Computed values

PBEsol ΔSCF on r²SCAN+rVV10 geometries gives a Br atom (bonded to Hf; one of 4 alike) of intact adsorbed HfBr4 on dried a-SiO2 with strained, exposed Si atoms and 1.4 free OH groups per nm² (surface concentration Γ = 0.69 nm⁻²) (remark: not checked against measurements; one small patch, and a learned potential made the glass; the surface is metastable, as it has a lower form; at best metastable, as a reacted form is lower) a Br 3d5/2 binding energy minus that of Br bonded to Hf in gaseous HfBr4 of -1.07 eV.
PBEsol ΔSCF on r²SCAN+rVV10 geometries gives a Br atom (bonded to Ti, and to 3 Ru of the surface; one of 2 alike) of intact adsorbed TiBr4 on bare Ru(0001) (coverage 0.99 per nm²) (remark: not checked against measurements; partly dissociated, with a bond stretched by over 18%) a Br 3d5/2 binding energy plus the adsorbate-free surface's work function minus the 3d5/2 binding energy of Br bonded to Ti in gaseous TiBr4 of -1.18 eV.